formula  method  specific resistance [fΩ m²]
Σ19(116) grain boundary in Cu with S in hole 1 and S in hole 2 and its roomy atom taken out and its tight atom taken out  LDA (SIESTA, on a learned potential's structure, single-ζ)  0.5913
Σ = 7 (111) twist boundary in Cu  LDA (SIESTA, unrelaxed, minimal basis)  0.03326